Computed values

α-cristobalite SiO2(101) with 4.9 single silanols per nm², reaction O-SiHMe(OEt)* + H2O → O-SiHMe(OH)* + EtOH (co-reactant's ligand exchange; following O-H* + SiHMe(OEt)2 → O-SiHMe(OEt)* + EtOH; the grafted Si is bonded to one O of the surface), 1.63 nm² cell / HSE06-D3(BJ)//r2SCAN+rVV10 / calculated thin-slab band gap including surface states before the reaction: 7.00 eV / pre-reaction HOMO level of the slab relative to E_vac: -7.96 eV / energy of the slab's lowest unoccupied state relative to the vacuum level before reaction: -0.96 eV / calculated band gap of the thin slab at the transition state (surface states included): 6.13 eV / calculated electronic gap of the thin slab model with its surface states following the reaction and release of any volatile product: 7.32 eV / ε_HOMO of the product slab relative to the vacuum level after removal of any volatile product: -8.62 eV